Computed values

| Crystal | System | Theory | Remark | log10 of the gas-surface reaction rate per open site in s⁻¹ at 1 Torr and 25 °C, gas phase as the initial state | log10 of the gas-surface reaction rate per open site in s⁻¹ at 1 Torr and 250 °C, gas phase as the initial state | log10 of the gas-surface reaction rate per open site in s⁻¹ at 1 Torr and 600 °C, gas phase as the initial state | log10 of the surface reaction rate constant in s⁻¹ at 25 °C, from the adsorbed state |
|---|---|---|---|---|---|---|---|
| Si(100)-(2×1):H with one H on each dimer atom | etch step (*Si)2(*SiH)SiH + CF2(g) → (*Si)(*SiH)SiH-CF2-*Si (CF2 inserting into the Si-Si back bond), surface area of 1.18 nm² per cell | transition-state theory on rev-vdW-DF2//r2SCAN+rVV10 | r2SCAN+rVV10 missed its lab check on barriers | -0.4 | 0.2 | 0.7 | 7.7 |